{"formula": "Ta₃Al₂", "sg": "#127", "case": "(100) facet, d_slab = 13.8 Å", "xc": "hybrid DFT (HSE06)", "density of states N(E) averaged over approximately E_F ± 0.2 eV [states/eV per atom]": 0.411}
{"formula": "WTlOBr₄", "sg": "#12", "case": "neutral missing Br atom (site 1 of 2), 28-atom supercell", "xc": "hybrid DFT (HSE06)", "density of states N(E) averaged over approximately E_F ± 0.4 eV [states/eV per atom]": 0.411}
{"formula": "MgFeIr₂", "sg": "#225", "case": "(110) facet, d_slab = 4.3 Å", "xc": "hybrid DFT (HSE06)", "theoretical E_gap [eV]": 0.00}
{"formula": "Bi₂LaAlO₆", "sg": "#146", "xc": "WC", "remark": "doubtful: it includes the strain energy of another functional's geometry", "mixing energy relative to BiAlO₃ and BiLaO₃ in the R3c structure [meV atom⁻¹]": 108.5}
{"formula": "SiTe (silicon monotelluride)", "sg": "#5", "case": "two-dimensional crystal, 2-layer stack", "xc": "r2SCAN+D3(BJ)", "ionization potential [eV]": 4.33}
{"formula": "CaBi₂O₄", "sg": "#12", "case": "Sb replacing Bi, 1 in every 8 substituted", "xc": "r2SCAN+rVV10", "substitution energy E_sub [eV]": -0.37}
{"formula": "ZrNbRuC", "sg": "#187", "case": "(112̄0) facet, d_slab = 6.2 Å", "xc": "DFT (PBEsol)", "E_surf [J/m2]": 2.39}
{"formula": "Fe₅Ga", "sg": "#65", "xc": "DFT (PBEsol)", "cell volume per atom [A^3/atom]": 11.3}
{"formula": "FeCoPdNi", "sg": "#99", "case": "(110) facet, d_slab = 3.6 Å", "xc": "hybrid DFT (HSE06)", "remark": "doubtful: it includes the strain energy of another functional's geometry", "E_surf [J/m2]": 1.66}
{"formula": "PtNiAl₂", "sg": "#225", "case": "(110) facet, d_slab = 4.2 Å", "xc": "DFT (r2SCAN)", "density of states N(E) averaged over approximately E_F ± 0.2 eV [states/eV per atom]": 0.650}
{"formula": "Hf2ZrTaS8", "sg": "P2/m", "case": "Bi substituting for Hf (site 1 of 2), 1 in 4", "xc": "rVV10", "substitution energy E_sub [eV]": 4.84}
{"formula": "TaNb₂MoC₂", "sg": "#156", "case": "B replacing C (next to 6 Nb), 1 in every 8 substituted", "xc": "r2SCAN+SOC", "density of states N(E) averaged over approximately E_F ± 0.4 eV [states/eV per atom]": 0.346}
{"formula": "ilmenite cadmium metastannate", "sg": "#148", "case": "S replacing O, 1 in every 24 substituted", "xc": "r2SCAN+D3(BJ)-ATM", "remark": "doubtful: it includes the strain energy of another functional's geometry", "substitution energy E_sub [eV]": 2.75}
{"formula": "Ta3W3B4", "sg": "C2", "case": "neutral B vacancy (site 3 of 3), 30-atom cell", "xc": "DFT (r2SCAN)", "density of states N(E) averaged over approximately E_F ± 0.4 eV [states/eV per atom]": 0.291}
{"formula": "Pd₂Ni", "sg": "#139", "case": "(001) facet, d_slab = 21.8 Å", "xc": "MEAM (force field)", "E_surf [J/m2]": 1.65}
{"formula": "Sn₂ZnO₃", "sg": "#31", "case": "two-dimensional crystal, 2-layer stack", "xc": "rVV10", "ionization potential [eV]": 5.13}
{"formula": "TaCrGe", "sg": "#189", "case": "(101̄0) facet, d_slab = 11.6 Å", "xc": "hybrid DFT (HSE06)", "theoretical E_gap [eV]": 0.00}
{"formula": "Ta₂Ni₃Al", "sg": "#194", "case": "(101̄0) facet, d_slab = 8.4 Å", "xc": "EAM (force field)", "E_surf [J/m2]": 2.12}
{"formula": "Cd₅ZnS₃Se₃", "sg": "#6", "case": "neutral missing Cd atom (site 4 of 5), 24-atom simulation cell, with respect to the elemental phases", "xc": "hybrid DFT (HSE06)", "remark": "doubtful: it includes the strain energy of another functional's geometry", "formation enthalpy [eV]": 4.71}
{"formula": "MgZr₅In₆", "sg": "#2", "case": "neutral In self-interstitial, 24-atom supercell", "xc": "DFT (r2SCAN)", "density of states N(E) averaged over approximately E_F ± 0.4 eV [states/eV per atom]": 0.510}
{"formula": "Sc₅BiTe₄", "sg": "#71", "case": "neutral Bi-on-Sc antisite (site 2 of 3), 30-atom simulation cell, with respect to the elemental phases", "xc": "DFT (PBEsol)", "formation enthalpy [eV]": 2.65}
{"formula": "CaF₂ (calcium difluoride)", "sg": "#189", "case": "neutral missing F atom (4-fold site), Ca-rich limit, 54-atom supercell", "xc": "SevenNet-l3i5 (machine-learned potential)", "formation enthalpy [eV]": 0.04}
{"formula": "WCr₂", "sg": "#139", "case": "(001) facet, d_slab = 4.4 Å", "xc": "DFT (PBEsol)", "work function φ [eV]": 4.00}
{"formula": "Sr₂AgGeSi₂", "sg": "#69", "case": "C replacing Si, 1 in every 8 substituted", "xc": "vdW-DF3-opt1", "remark": "doubtful: it includes the strain energy of another functional's geometry", "substitution energy E_sub [eV]": 2.38}
{"formula": "Sn₉Ge₃Si₈", "sg": "#5", "xc": "hybrid DFT (HSE06)", "theoretical E_gap [eV]": 0.40}
{"formula": "CsTi₅Se₈", "sg": "#12", "case": "Bi replacing Se (site 3 of 4), 1 in every 16 substituted", "xc": "DFT-LDA", "remark": "doubtful: it includes the strain energy of another functional's geometry", "substitution energy E_sub [eV]": 2.45}
{"formula": "KMoPO₅Cl", "sg": "#129", "case": "(100) facet, d_slab = 9.7 Å", "xc": "hybrid DFT (HSE06)", "magnetic moment [μB/atom]": 0.11}
{"formula": "MnCo₅", "sg": "#123", "case": "(101) facet, d_slab = 11.9 Å", "xc": "hybrid DFT (HSE06)", "theoretical E_gap [eV]": 0.00}
{"formula": "Hf₃Nb₃TiC₇", "sg": "#8", "case": "neutral Nb-on-Hf antisite (site 3 of 3), 42-atom simulation cell, with respect to the elemental phases", "xc": "OFR2", "remark": "doubtful: it includes the strain energy of another functional's geometry", "formation enthalpy [eV]": 0.89}
{"formula": "Cd₄ZnTe₅", "sg": "#82", "case": "(100) facet, d_slab = 15.2 Å", "xc": "DFT (PBEsol)", "ionization potential [eV]": 5.15}
{"formula": "SrCa2O3", "sg": "P-3m1", "case": "In substituting for Ca, 1 in 8", "xc": "DFT (r2SCAN)", "cell parameter a [Å]": 3.496, "unit-cell parameter c [Å]": 8.564, "average nearest-neighbor distance at the 6-coordinate dopant site [Å]": 2.493, "lattice volume change on a per-atom basis [%]": 0.831}
{"formula": "In₃Al₂P₃Sb₂", "sg": "#8", "case": "(010) facet, d_slab = 6.3 Å", "xc": "vdW-DF2", "theoretical E_g (direct) [eV]": 0.747}